DFT results

near-interface hydrogen interstitial in SiO2/Si(001) model 2, on the a-SiO2 side, 3.9 Å from interface 1, bonds to H: 1 at charge +1, 1 at charge -1
functional: DFT (r2SCAN)
remark: one site in one model; one charge is only metastable; its rebonding leaves an atom further out short of a bond; the defect moves or rebonds away from this site; the same calculation in HSE06 missed its lab check
+1/0 trap level above the silicon valence band edge: -0.03 eV